DFT results

[MS0] Fr3KBr4 [Cmmm]: formation energy per atom = -1.92 eV/atom
[rVV10] tetragonal Ni15PtCo4 [P4/mmm] (remark: doubtful: it includes the strain energy of another functional's geometry): formation energy per atom = 0.03 eV/atom
[DFT-PBEsol] trigonal InPt2S3 [P-3m1]: formation energy per atom = -0.48 eV/atom
[PET-MAD-S 1.6 (machine-learned potential)] tetragonal AlPd7Ge2 [I4/mmm]: formation energy per atom = -0.58 eV/atom
[optB88-vdW] tetragonal SnLaMg [P4/nmm]: formation energy per atom = -0.58 eV/atom
[DFT-PBEsol] orthorhombic YAsSe [Pnma]: formation energy per atom = -1.51 eV/atom
[vdW-DF3-opt2] monoclinic ordered Si0.5Ge0.4Sn0.1 [C2] (remark: doubtful: it includes the strain energy of another functional's geometry): formation energy per atom = 0.04 eV/atom
[DFT-r2SCAN] orthorhombic HfUCsTe5 [Pmma]: formation energy per atom = -1.08 eV/atom
[SevenNet-0+D3(BJ) (machine-learned potential)] monoclinic ordered Zn0.5Hg0.5Se [Cm]: formation energy per atom = -0.42 eV/atom
[PET-OMAD-S (machine-learned potential)] orthorhombic Pb2AuPt5La8 [Fmm2]: formation energy per atom = -0.96 eV/atom
[DFT-r2SCAN] orthorhombic SnSrS2 [Pmn21]: formation energy per atom = -1.44 eV/atom
[optB88-vdW] Na2LaYTe3S [Pm] (remark: doubtful: it includes the strain energy of another functional's geometry): formation energy per atom = -1.59 eV/atom
[PET-MAD-S 1.6 (machine-learned potential)] tetragonal ordered Hf2.5Ti0.5Si2 [P4/m]: formation energy per atom = -0.85 eV/atom
[rSCAN] orthorhombic Fe2VTaP2 [Pmn21] (remark: doubtful: it includes the strain energy of another functional's geometry): formation energy per atom = -0.74 eV/atom
[r²SCAN+rVV10] tetragonal Zr2Ge [P4/nmm] (remark: doubtful: it includes the strain energy of another functional's geometry): formation energy per atom = -0.75 eV/atom
[DFT-HSE06] monoclinic LiP [P21/c] (remark: doubtful: it includes the strain energy of another functional's geometry): formation energy per atom = -0.59 eV/atom
[DFT-r2SCAN] triclinic Cd3ZnHg2S2Se4 [P1]: formation energy per atom = -0.61 eV/atom
[optB86b-vdW] Hf3S2Se3Te [Cm] (remark: doubtful: it includes the strain energy of another functional's geometry): formation energy per atom = -1.38 eV/atom
[optB88-vdW] orthorhombic ZrSe5 [Cmcm]: formation energy per atom = -0.73 eV/atom
[r²SCAN+SOC] hexagonal Ag3Te [P63/mmc] (remark: doubtful: it includes the strain energy of another functional's geometry): formation energy per atom = 0.02 eV/atom
[PET-OMat-S (machine-learned potential)] monoclinic Au8Pd8PtRuBa6 [P2]: formation energy per atom = -0.48 eV/atom
[DFT-r2SCAN] BaSr3PBr5 [Imm2]: formation energy per atom = -2.29 eV/atom
[rVV10] trigonal ordered PdSe1.5S0.5 [P-3m1]: formation energy per atom = -0.27 eV/atom
[DFT-r2SCAN] monoclinic Ga3InTe2Se2 [Cm] (remark: doubtful: it includes the strain energy of another functional's geometry): formation energy per atom = -0.50 eV/atom